Calculated properties

Calculations on As₃BiGa₄ (space group P4̄m2, #115) with revPBE yield a computed band gap of 0.00 eV.
With HSE06, we obtain for AlInN₂ (space group P6̄m2, #187) a computed band gap of 1.67 eV. In the lab, Al0.5In0.5N (alloy, wurtzite, P63mc) shows an optical gap of 2.56 eV (film, sputtered on sapphire, degenerate n-type 10^20-10^21 cm-3, Burstein-Moss shifted).
Calculations on Sc2InGaSe6 (space group R3) with PBEsol yield a computed band gap of 0.26 eV.
Calculations on Sr2ZnWO6 (space group P21/c) (+1.5% uniaxial strain along [010]) with GLLB-SC yield an electron effective mass of 2.52 m_e.